DFT results

C6 N2 Nb4 Ta3 V1 (No. 8); RPBE (remark: doubtful: it includes the strain energy of another functional's geometry); energy of mixing from Ta3Nb4VN8 and Ta3Nb4VC8 in the Cm structure -8.451 meV/atom